Calculated properties

Task: estimate the r2SCAN meta-GGA result for tetragonal Na₂Zn₂SiSe [P4mm] (remark: doubtful: it includes the strain energy of another functional's geometry).
Answer: enthalpy of formation -0.44 eV per atom

Q: What does AM05 give for tetragonal La₆ZnInC₂ [P4/mmm]?
A: The enthalpy of formation is -0.15 eV per atom.